{"formula": "ordered Ga0.5Al0.5N", "sg": "#156", "case": "(11-20) surface plane, 6.3 Å film", "xc": "PBE+D3", "remark": "doubtful: it includes the strain energy of another functional's geometry", "surface energy σ [J/m²]": 2.2}
{"formula": "ordered Mg0.5Zn0.5O", "sg": "#65", "case": "(0 1 0) surface plane, 7.7 Å film", "xc": "PBE", "remark": "doubtful: it includes the strain energy of another functional's geometry", "surface energy σ [J/m²]": 3.1}
{"formula": "ZrTiSi4", "sg": "F222", "case": "(110) surface, 6.4 Å film", "xc": "PBEsol", "surface energy σ [J/m²]": 2.2}
{"formula": "NiSi", "sg": "#59", "case": "(0 0 1) surface plane, 18.7 Å film", "xc": "MACE-MPA-0 (machine-learned potential)", "remark": "doubtful", "surface energy σ [J/m²]": 1.9}